Computed values

r²SCAN run on U2FeAl20 [No. 121] finished: magnetic moment = 0.00 μB per atom
r²SCAN run on LiAg3Np2S6 [No. 12] finished: magnetic moment = 0.00 μB per atom
r²SCAN run on MoCoB3 [No. 63] finished: bulk modulus = 321 GPa
r²SCAN run on MgMnIr2 [No. 123] finished: resistivity times mean free path along worst axis = 17.3 ×10⁻¹⁶ Ω m²
r²SCAN run on Ba3CaAg4 [No. 123] finished: formation energy = -0.24 eV per atom
r²SCAN run on BaTiPt [No. 129] finished: field gradient Vzz (Ba) = -2.54 ×10²¹ V/m², field gradient's asymmetry (Ba) = 0.00, quadrupole coupling size (Ba) = 14.5 MHz, highest NQR line (Ba) = 7.24 MHz, field gradient Vzz (Ti) = 3.10 ×10²¹ V/m², field gradient's asymmetry (Ti) = 0.00
r²SCAN run on BaNi2Cu3 [No. 63] finished: plasma frequency = 2.76 eV, rms Fermi velocity = 2.60 ×10⁵ m/s, resistivity times mean free path = 18.0 ×10⁻¹⁶ Ω m², lowest plasma frequency = 1.89 eV, highest plasma frequency = 3.31 eV, resistivity times mean free path along best axis = 13.3 ×10⁻¹⁶ Ω m²
r²SCAN run on La3NiPd2 [No. 11] finished: electrons per atom (filled shells, Pd 4d) = 9.2, band centre from the Fermi level (filled shells, Pd 4d) = -3.46 eV